formula  space group  system  method  remark  result
dissociative electron attachment to gas-phase NiClBr yielding NiCl⁻ + Br  -  -  PBE0-D3(BJ)//ωB97X-D3(BJ)  not checked against measurements; a ground state's spin is unsure  thermochemical threshold at 0 K 1.93 eV
TiSi  Pnma  N migration by the interstitial mechanism, in the fastest direction, along [010], under 1 bar of N2, as if the solution stayed dilute and no compound formed  PBEsol + harmonic transition-state theory on rescaled r2SCAN geometries and vibrations  not checked against measurements  log10 P (permeability in atoms/m/s, T = 100 °C) -1.1; log10 P (permeability in atoms/m/s, T = 400 °C) 7.4; log10 P (permeability in atoms/m/s, T = 800 °C) 11.4
adsorbed-state dissociation Ni(CH3C(O)CC(CH3)O)* → Ni* + CH3C(O)CC(CH3)O* on NiAl(110) terminated by both Al and Ni  -  -  RPBE//rev-vdW-DF2  no saddle was found on the path  activation energy along the proposed path, from the adsorbed reactant 0.43 eV
cubic Y2O3  Ia-3  Ge on Y's site next to N on O's site, charge +4, C1 symmetry, local vibrational mode: the 3rd highest of 4 found about its light atoms  r2SCAN meta-GGA  -  mode kinetic energy fraction on the larger contributor of 2 nearby O atoms 0.36; fractional contribution of the defect's nitrogen atom to the kinetic energy of the mode 0.21; mode kinetic energy fraction on O at 1.45 Å from the defect's N 0.14; fraction of the mode's kinetic energy on a nearby O atom (smaller contribution of 2 such atoms) 0.10; fraction of the mode's kinetic energy on a Ge atom 1.89 Å from the defect's N atom 0.09; mode kinetic energy fraction on O at 1.48 Å from the defect's N 0.04
the reaction CH3CCH* → CH3CC* + H* on Ru(10-11)  -  -  r2SCAN+rVV10//rev-vdW-DF2  not checked against measurements  reaction energy relative to isolated adsorbed species, without coadsorbate interactions -0.44 eV
Mo  Im-3m  adsorbed atomic Cl on the (110) surface, unreconstructed, with the step along [1-11], on the vicinal (5 4 -1) surface with terraces 11.5 Å wide, one Cl per 8.1 Å of step  RPBE on rescaled PBEsol geometries  not checked against measurements  step-edge binding energy Eb (most favourable terrace site to most favourable step site, positive for attraction to the step) 0.46 eV; shift in step-edge energy per unit length for terrace-to-step transfer of chlorine -55 meV/Å; dilute-limit Boltzmann estimate of log10(best step site occupancy/best terrace site occupancy) at 25 °C 7.7; dilute-limit Boltzmann estimate of log10(best step site occupancy/best terrace site occupancy) at 200 °C 4.9; dilute-limit Boltzmann estimate of log10(best step site occupancy/best terrace site occupancy) at 400 °C 3.4
Cl_O in amorphous In-Ga-Zn-O (In:Ga:Zn = 1:3:6)  -  at an O site originally bonded to Ga at 1.82 Å, Ga at 1.83 Å, Zn at 1.98 Å  HISS  a learned potential made the glass; not checked against measurements; one site in one model  reaction energy ΔE for V_O (charge 0) + ½Cl2 → filled site (charge +1) with EF at the conduction band minimum (negative if favourable) -0.48 eV; reaction energy ΔE for V_O (charge +2) + ½Cl2 → filled site (charge +1) with EF at the conduction band minimum (negative if favourable) -2.75 eV
ML NbOCl2 (structure type: NbOI2)  -  at -2% strain along the halogen-bridged axis with the other axis held, relaxed from a polar start  r2SCAN meta-GGA  not checked against measurements  2D stress along the metal-oxygen chain axis (positive if tensile) -0.11 N/m; 2D stress along the halogen-bridged axis (positive if tensile) -1.53 N/m
gaseous BMeCl2  -  name: dichloro(methyl)borane  r2SCAN-D4//ωB97X-D3(BJ)  not checked against measurements; the ion is at best metastable  electron affinity (adiabatic) 0.20 eV; E(neutral) − E(anion) at the anion's equilibrium geometry 1.27 eV
amorphous Al2O3 with 7.2 F per nm²  -  Ti atom (bonded to 4 Cl, and to O of the surface) of intact adsorbed TiCl4, coverage 0.90 per nm²  r2SCAN ΔSCF on r2SCAN+rVV10 geometries  not checked against measurements; one small patch, and a learned potential made the glass; the surface is metastable, as it has a lower form; partly dissociated, with a bond stretched by over 18%; a bond of the surface opens; less sure, as electrons probably drifted into a level that the hole pulls down; less sure for a transition metal in a compound  Ti 2p3/2 binding energy shift relative to Ti bonded to 4 Cl in gas-phase TiCl4 -0.69 eV; electronic relaxation part of the titanium 2p3/2 XPS shift, referenced to Ti attached to 4 Cl in TiCl4 vapour -0.90 eV
cyclo[CH2CH2CH2CH2CHCH]* + * → cyclo[CH2CH2CH2CHCHCH]* + H* over W(110)  -  -  r2SCAN+rVV10//rev-vdW-DF2  the same calculation in rev-vdW-DF2 missed its lab check  reaction barrier measured from the adsorbed reactant 0.26 eV; Ea,app (from the gas-phase reactant) -1.98 eV
bond-breaking step that turns adsorbed CH3CH into adsorbed CH2CH plus hydrogen adatom on Al/Rh-terminated RhAl(110)  -  -  r2SCAN+rVV10//rev-vdW-DF2  not checked against measurements  reaction energy relative to isolated adsorbed species, without coadsorbate interactions -0.44 eV